Relaxed structures from a DFT study of NiCl adsorbed on Al/Ni-terminated NiAl(110) precovered with 22.4 Ni per nm²

They can include metastable forms and reference structures, such as a clean host or a free molecule. Learned potentials proposed many of the starting structures, and made any amorphous part.

A slab (Al32ClNi54, net moment 7.9 μB), relaxed in rev-vdW-DF2 with the first 32 atoms held:
87
Lattice="9.9787 0 0 -3.3262 9.408 0 0 0 25" pbc="T T F"
Ni 0 0 6
Al 2.495 0 6
Ni 4.989 0 6
Al 7.484 0 6
Al -0.832 2.352 6
Ni 1.663 2.352 6
Al 4.158 2.352 6
Ni 6.652 2.352 6
Ni -1.663 4.704 6
Al 0.832 4.704 6
Ni 3.326 4.704 6
Al 5.821 4.704 6
Al -2.495 7.056 6
Ni 0 7.056 6
Al 2.495 7.056 6
Ni 4.989 7.056 6
Al 0.832 1.176 8.037
Ni 3.326 1.176 8.037
Al 5.821 1.176 8.037
Ni 8.316 1.176 8.037
Ni 0 3.528 8.037
Al 2.495 3.528 8.037
Ni 4.989 3.528 8.037
Al 7.484 3.528 8.037
Al -0.832 5.88 8.037
Ni 1.663 5.88 8.037
Al 4.158 5.88 8.037
Ni 6.653 5.88 8.037
Ni -1.663 8.232 8.037
Al 0.832 8.232 8.037
Ni 3.326 8.232 8.037
Al 5.821 8.232 8.037
Al 2.492 0.017 10.04
Al -0.8 2.377 10.039
Al 0.84 4.697 10.034
Al 5.815 4.675 10.035
Al 7.468 7.08 9.975
Ni 9.947 0.023 10.096
Al 4.188 2.346 10.053
Ni 6.673 2.311 10.07
Ni 1.722 2.389 10.136
Ni 3.32 4.653 10.124
Ni -1.629 4.764 10.066
Ni -0.038 7.019 10.075
Al 2.496 7.043 10.092
Ni 4.972 7.049 10.066
Ni 1.672 9.391 10.056
Al 4.158 9.39 10.116
Ni 6.635 5.988 11.877
Ni -1.799 8.218 11.919
Ni 3.456 1.174 12.008
Ni 5.077 3.413 12.046
Ni 0.061 3.559 12.012
Al 7.521 3.652 12.003
Ni 1.617 5.793 11.995
Al 0.674 8.194 12.034
Al 5.909 0.985 12.115
Al 0.964 1.179 12.126
Ni 8.489 1.364 12.109
Al 4.218 5.744 12.112
Al 5.663 8.296 12.147
Al -0.882 5.899 12.433
Ni 3.065 7.881 12.384
Al 2.581 3.478 12.515
Ni 6.831 2.322 13.76
Ni 7.162 7.226 13.927
Ni 4.208 9.387 13.866
Ni 0.036 0.081 14.018
Ni 6.821 4.99 14.042
Ni 4.885 7.002 14.049
Ni 1.42 9.343 13.989
Ni -1.298 3.713 14.148
Ni 0.793 4.703 14.098
Ni 2.865 5.742 14.127
Ni 0.981 7.024 14.095
Ni -0.865 8.351 14.108
Ni 2.47 1.166 14.191
Ni 4.534 2.21 14.207
Ni 0.561 2.383 14.18
Ni 4.681 4.478 14.274
Ni -1.058 6.003 14.799
Ni 2.619 3.443 14.887
Ni 2.92 7.894 15.109
Ni 8.568 1.601 15.278
Ni 6.175 0.862 15.634
Ni 6.22 3.356 15.737
Cl 7.309 2.023 17.181

A slab (Al32ClNi54, net moment 9 μB), relaxed in rev-vdW-DF2 with the first 32 atoms held:
87
Lattice="9.9787 0 0 -3.3262 9.408 0 0 0 25" pbc="T T F"
Ni 0 0 6
Al 2.495 0 6
Ni 4.989 0 6
Al 7.484 0 6
Al -0.832 2.352 6
Ni 1.663 2.352 6
Al 4.158 2.352 6
Ni 6.652 2.352 6
Ni -1.663 4.704 6
Al 0.832 4.704 6
Ni 3.326 4.704 6
Al 5.821 4.704 6
Al -2.495 7.056 6
Ni 0 7.056 6
Al 2.495 7.056 6
Ni 4.989 7.056 6
Al 0.832 1.176 8.037
Ni 3.326 1.176 8.037
Al 5.821 1.176 8.037
Ni 8.316 1.176 8.037
Ni 0 3.528 8.037
Al 2.495 3.528 8.037
Ni 4.989 3.528 8.037
Al 7.484 3.528 8.037
Al -0.832 5.88 8.037
Ni 1.663 5.88 8.037
Al 4.158 5.88 8.037
Ni 6.653 5.88 8.037
Ni -1.663 8.232 8.037
Al 0.832 8.232 8.037
Ni 3.326 8.232 8.037
Al 5.821 8.232 8.037
Ni 6.655 2.344 10.022
Al 4.153 2.385 10.012
Al 5.783 4.684 10.023
Al -2.479 7.061 10.027
Ni -3.323 9.402 10.022
Al -0.831 9.399 10.043
Al 7.491 0.008 10.072
Al 9.138 2.338 10.072
Ni 1.678 2.4 10.065
Ni -1.658 4.715 10.063
Al 0.837 4.721 10.077
Ni 4.959 7.022 10.072
Ni 0.009 7.08 10.128
Al 2.493 7.062 10.05
Ni 1.637 9.381 10.092
Ni 3.314 4.714 10.189
Ni 3.306 1.271 11.897
Ni 6.585 5.862 11.885
Al 0.868 1.193 11.998
Al 5.814 1.188 12.012
Ni 0.008 3.531 12.005
Ni 4.933 3.524 12.013
Al 7.458 3.537 12.03
Ni 1.726 5.913 11.989
Ni -1.676 8.236 12.039
Ni 3.319 8.205 12.012
Al 5.824 8.193 12.003
Ni 8.321 1.172 12.174
Al -0.931 5.871 12.179
Al 0.851 8.331 12.431
Al 4.152 5.864 12.52
Al 2.435 3.54 12.77
Ni 6.473 2.465 13.928
Ni 0.516 5.072 13.888
Ni -3.245 9.356 13.856
Ni 2.324 0.359 13.982
Ni 4.342 1.502 14.012
Ni 6.54 4.782 14.028
Ni 6.96 7.047 14.001
Ni 6.22 0.105 14.1
Ni 0.543 2.249 14.11
Ni 8.599 3.552 14.143
Ni 2.422 7.113 14.123
Ni -0.639 7.332 14.086
Ni 4.733 8.183 14.094
Ni 4.44 3.789 14.35
Ni 8.313 1.207 14.647
Ni 4.689 6.052 14.83
Ni 2.567 4.941 15.033
Ni 0.917 8.759 15.012
Ni 2.551 2.572 15.12
Ni -1.558 5.56 15.329
Ni 0.811 6.455 15.823
Ni 0.545 3.867 15.896
Cl -0.43 5.319 17.319

A slab (Al32ClNi54, net moment 8.7 μB), relaxed in rev-vdW-DF2 with the first 32 atoms held:
87
Lattice="9.9787 0 0 -3.3262 9.408 0 0 0 25" pbc="T T F"
Ni 0 0 6
Al 2.495 0 6
Ni 4.989 0 6
Al 7.484 0 6
Al -0.832 2.352 6
Ni 1.663 2.352 6
Al 4.158 2.352 6
Ni 6.652 2.352 6
Ni -1.663 4.704 6
Al 0.832 4.704 6
Ni 3.326 4.704 6
Al 5.821 4.704 6
Al -2.495 7.056 6
Ni 0 7.056 6
Al 2.495 7.056 6
Ni 4.989 7.056 6
Al 0.832 1.176 8.037
Ni 3.326 1.176 8.037
Al 5.821 1.176 8.037
Ni 8.316 1.176 8.037
Ni 0 3.528 8.037
Al 2.495 3.528 8.037
Ni 4.989 3.528 8.037
Al 7.484 3.528 8.037
Al -0.832 5.88 8.037
Ni 1.663 5.88 8.037
Al 4.158 5.88 8.037
Ni 6.653 5.88 8.037
Ni -1.663 8.232 8.037
Al 0.832 8.232 8.037
Ni 3.326 8.232 8.037
Al 5.821 8.232 8.037
Ni 6.657 2.347 10.002
Al 4.151 2.405 9.996
Al 5.762 4.684 9.985
Ni -3.303 9.393 10.046
Al -0.817 9.401 10.03
Ni 4.994 0.003 10.073
Al 7.512 0.008 10.058
Al 9.149 2.327 10.066
Ni 1.674 2.406 10.09
Al 0.817 4.722 10.088
Ni 8.306 4.697 10.059
Ni 4.953 7.03 10.086
Al -2.475 7.052 10.05
Ni -0.005 7.064 10.117
Al 2.477 7.062 10.1
Ni 3.275 4.738 10.259
Ni 3.323 1.283 11.867
Ni 6.506 5.82 11.86
Al 0.88 1.145 12.041
Al 5.832 1.246 12.013
Ni -0.007 3.494 12.021
Al 7.436 3.491 12.012
Ni 4.943 3.56 11.987
Ni -1.552 8.237 12.042
Al 5.901 8.179 12.044
Ni 3.374 8.269 12.013
Ni 8.356 1.131 12.14
Ni 1.542 5.953 12.069
Al -1.035 5.716 12.248
Al 0.942 8.457 12.321
Al 2.451 3.575 12.503
Al 4.08 5.913 12.536
Ni -0.159 7.093 13.807
Ni 7.171 7.051 13.888
Ni 2.309 0.567 14.017
Ni 4.327 1.642 14.002
Ni 6.458 2.529 13.964
Ni 6.623 4.831 14.015
Ni -3.196 9.316 14.006
Ni 6.174 0.16 14.087
Ni 0.451 2.225 14.1
Ni 8.602 3.596 14.091
Ni 0.752 4.758 14.126
Ni 2.414 7.163 14.098
Ni 4.717 8.268 14.076
Ni 4.476 3.958 14.298
Ni 8.29 1.226 14.585
Ni 2.474 2.917 14.802
Ni 4.876 6.179 14.812
Ni 0.844 8.859 14.963
Ni -1.41 5.62 15.239
Ni 2.765 5.206 15.296
Ni -1.473 8.176 15.521
Ni 0.858 6.54 15.867
Cl -0.955 6.75 17.19

A slab (Al32ClNi54, net moment 8.7 μB), relaxed in rev-vdW-DF2 with the first 32 atoms held:
87
Lattice="9.9787 0 0 -3.3262 9.408 0 0 0 25" pbc="T T F"
Ni 0 0 6
Al 2.495 0 6
Ni 4.989 0 6
Al 7.484 0 6
Al -0.832 2.352 6
Ni 1.663 2.352 6
Al 4.158 2.352 6
Ni 6.652 2.352 6
Ni -1.663 4.704 6
Al 0.832 4.704 6
Ni 3.326 4.704 6
Al 5.821 4.704 6
Al -2.495 7.056 6
Ni 0 7.056 6
Al 2.495 7.056 6
Ni 4.989 7.056 6
Al 0.832 1.176 8.037
Ni 3.326 1.176 8.037
Al 5.821 1.176 8.037
Ni 8.316 1.176 8.037
Ni 0 3.528 8.037
Al 2.495 3.528 8.037
Ni 4.989 3.528 8.037
Al 7.484 3.528 8.037
Al -0.832 5.88 8.037
Ni 1.663 5.88 8.037
Al 4.158 5.88 8.037
Ni 6.653 5.88 8.037
Ni -1.663 8.232 8.037
Al 0.832 8.232 8.037
Ni 3.326 8.232 8.037
Al 5.821 8.232 8.037
Ni 9.975 0.005 10.002
Al 4.144 2.359 10.03
Ni 6.629 2.367 10.045
Al -2.435 7.075 9.986
Al -0.824 9.354 9.996
Al 7.483 0.025 10.066
Ni 1.659 2.348 10.072
Al 9.119 2.344 10.058
Ni -1.626 4.729 10.086
Al 0.85 4.697 10.099
Ni 3.332 4.696 10.117
Al 5.802 4.708 10.051
Al 2.51 7.038 10.088
Ni 4.999 7.062 10.058
Ni 1.654 9.355 10.09
Ni 0.051 7.02 10.262
Ni 3.33 1.068 11.867
Ni 6.8 5.94 11.861
Al 0.821 1.105 12.013
Al 5.773 1.207 12.041
Ni -0.048 3.491 12.012
Ni 4.878 3.524 12.042
Al 7.404 3.58 12.044
Ni -1.616 8.2 11.986
Ni 3.335 8.267 12.019
Al 5.87 8.268 12.012
Ni 8.275 1.22 12.14
Ni 1.785 5.807 12.069
Al 4.361 6.045 12.248
Al 2.384 3.302 12.322
Al -0.753 5.847 12.538
Al 0.877 8.185 12.508
Ni 3.486 4.667 13.807
Ni 6.135 4.709 13.888
Ni 2.325 0.713 14.003
Ni 4.343 1.789 14.016
Ni 6.523 2.444 14.008
Ni 6.682 6.93 14.016
Ni -3.131 9.232 13.963
Ni 6.201 0.126 14.099
Ni 0.478 2.193 14.086
Ni 8.588 3.496 14.076
Ni 0.914 4.597 14.095
Ni 2.576 7.003 14.124
Ni 4.704 8.165 14.09
Ni -1.149 7.805 14.297
Ni 8.342 1.126 14.584
Ni -1.551 5.584 14.813
Ni 0.852 8.848 14.806
Ni 2.482 2.902 14.965
Ni 4.739 6.141 15.24
Ni 0.561 6.557 15.287
Ni 4.8 3.585 15.521
Ni 2.468 5.223 15.865
Cl 4.279 5.01 17.19

A slab (Al32ClNi54, net moment 7.1 μB), relaxed in rev-vdW-DF2 with the first 32 atoms held:
87
Lattice="9.9787 0 0 -3.3262 9.408 0 0 0 25" pbc="T T F"
Ni 0 0 6
Al 2.495 0 6
Ni 4.989 0 6
Al 7.484 0 6
Al -0.832 2.352 6
Ni 1.663 2.352 6
Al 4.158 2.352 6
Ni 6.652 2.352 6
Ni -1.663 4.704 6
Al 0.832 4.704 6
Ni 3.326 4.704 6
Al 5.821 4.704 6
Al -2.495 7.056 6
Ni 0 7.056 6
Al 2.495 7.056 6
Ni 4.989 7.056 6
Al 0.832 1.176 8.037
Ni 3.326 1.176 8.037
Al 5.821 1.176 8.037
Ni 8.316 1.176 8.037
Ni 0 3.528 8.037
Al 2.495 3.528 8.037
Ni 4.989 3.528 8.037
Al 7.484 3.528 8.037
Al -0.832 5.88 8.037
Ni 1.663 5.88 8.037
Al 4.158 5.88 8.037
Ni 6.653 5.88 8.037
Ni -1.663 8.232 8.037
Al 0.832 8.232 8.037
Ni 3.326 8.232 8.037
Al 5.821 8.232 8.037
Ni 6.651 2.341 9.963
Al 4.162 2.397 10.038
Al 5.77 4.682 10.034
Al -2.447 7.08 9.981
Ni -3.32 9.407 9.996
Al -0.826 9.366 10.009
Al 7.503 0.02 10.075
Al 9.133 2.321 10.064
Ni 1.677 2.387 10.086
Ni -1.624 4.733 10.054
Al 0.852 4.726 10.107
Al 2.485 7.033 10.117
Ni 4.957 7.04 10.075
Ni 1.652 9.362 10.075
Ni 3.323 4.707 10.239
Ni 0.02 7.036 10.261
Ni 3.338 1.137 11.845
Ni 6.705 5.914 11.794
Al 7.449 3.536 11.922
Al 0.845 1.138 11.996
Al 5.808 1.181 11.963
Ni -0.002 3.471 11.971
Ni -1.664 8.207 12.006
Al 5.844 8.246 11.992
Ni 3.364 8.256 12.011
Ni 4.943 3.547 12.144
Ni 1.679 5.871 12.158
Ni 8.328 1.177 12.439
Al 2.474 3.41 12.398
Al 4.289 5.945 12.418
Al -0.887 5.82 12.545
Al 0.835 8.245 12.473
Ni 6.523 2.446 13.826
Ni 6.493 4.756 13.878
Ni 6.755 6.978 13.936
Ni -3.136 9.268 13.93
Ni 2.331 0.683 13.967
Ni 4.375 1.651 13.965
Ni 8.581 3.497 13.97
Ni 6.263 0.198 14.076
Ni 0.419 2.097 14.115
Ni 0.756 4.345 14.099
Ni 2.757 7.283 14.146
Ni 4.805 8.32 14.13
Ni 2.946 4.999 14.176
Ni -1.182 7.854 14.343
Ni 0.654 6.532 14.377
Ni 2.519 2.846 14.836
Ni 0.9 8.83 14.794
Ni 4.811 6.109 14.902
Ni 8.307 1.22 14.966
Ni 4.765 3.699 14.989
Ni -1.484 5.587 14.958
Ni 7.121 3.559 15.843
Cl 7.967 1.954 17.041

A slab (Al32Ni53, net moment 8.7 μB), relaxed in rev-vdW-DF2 with the first 32 atoms held:
85
Lattice="9.9787 0 0 -3.3262 9.408 0 0 0 25" pbc="T T F"
Ni 0 0 6
Al 2.495 0 6
Ni 4.989 0 6
Al 7.484 0 6
Al -0.832 2.352 6
Ni 1.663 2.352 6
Al 4.158 2.352 6
Ni 6.652 2.352 6
Ni -1.663 4.704 6
Al 0.832 4.704 6
Ni 3.326 4.704 6
Al 5.821 4.704 6
Al -2.495 7.056 6
Ni 0 7.056 6
Al 2.495 7.056 6
Ni 4.989 7.056 6
Al 0.832 1.176 8.037
Ni 3.326 1.176 8.037
Al 5.821 1.176 8.037
Ni 8.316 1.176 8.037
Ni 0 3.528 8.037
Al 2.495 3.528 8.037
Ni 4.989 3.528 8.037
Al 7.484 3.528 8.037
Al -0.832 5.88 8.037
Ni 1.663 5.88 8.037
Al 4.158 5.88 8.037
Ni 6.653 5.88 8.037
Ni -1.663 8.232 8.037
Al 0.832 8.232 8.037
Ni 3.326 8.232 8.037
Al 5.821 8.232 8.037
Ni 0.006 0.004 10.026
Ni 6.656 2.348 10.011
Al 4.154 2.381 10.007
Al 5.781 4.69 10.017
Al -2.479 7.065 10.027
Al -0.83 9.396 10.038
Al 7.493 0.008 10.067
Al 9.141 2.345 10.068
Ni 1.678 2.397 10.065
Ni -1.65 4.729 10.068
Al 0.837 4.723 10.073
Al 2.484 7.046 10.072
Ni 4.953 7.024 10.077
Ni 0.003 7.07 10.147
Ni 1.641 9.371 10.083
Ni 3.308 4.706 10.202
Ni 3.309 1.259 11.884
Ni 6.591 5.872 11.876
Al 0.869 1.201 12.012
Al 5.812 1.19 11.995
Ni 0.014 3.545 12.003
Ni 4.936 3.522 12.002
Al 7.448 3.542 12.004
Ni 1.676 5.883 12.027
Ni -1.67 8.239 12.031
Ni 3.328 8.214 12.008
Al 5.835 8.206 12.004
Ni 8.322 1.179 12.155
Al -0.923 5.854 12.263
Al 0.862 8.327 12.414
Al 4.144 5.868 12.488
Al 2.456 3.538 12.746
Ni 6.47 2.466 13.909
Ni -3.211 9.367 13.876
Ni 2.342 0.385 13.971
Ni 4.356 1.509 14
Ni 6.545 4.779 14.005
Ni 0.529 4.913 14.015
Ni 6.947 7.058 13.992
Ni 6.235 0.12 14.079
Ni 0.569 2.297 14.096
Ni 8.58 3.515 14.088
Ni 2.475 7.133 14.105
Ni -0.642 7.394 14.092
Ni 4.752 8.211 14.087
Ni 4.458 3.804 14.341
Ni 8.324 1.21 14.614
Ni 4.714 6.071 14.791
Ni 2.596 4.974 15.01
Ni 0.944 8.767 15.002
Ni 2.594 2.592 15.07
Ni -1.488 5.565 15.133
Ni 0.817 6.463 15.746
